Formula; System; Functional; Remark; Calculated band centre of the majority-spin Ti d impurity band in the band gap above the VBM [eV]; Calculated low-energy edge of the majority-spin titanium d level in the forbidden gap, referenced to the valence band top [eV]; Calculated highest energy of the majority-spin Ti d-like gap state above the top of the valence band [eV]; Occupancy of the majority-spin in-gap Ti d level [%]; Ti weight of the majority-spin Ti d level in the band gap [%]
α-Ga₂O₃ (R-3c) with Ti/(Ti+Ga) = 6.25% (2.6×10²¹ cm⁻³); periodic array of neutral dopants, at the undoped r2SCAN lattice, site symmetry 1, no spin-orbit coupling; HSE06 on r2SCAN geometries; "not checked against measurements; another form is close in energy, and other methods may prefer it"; 3.28; 3.26; 3.29; 100; 86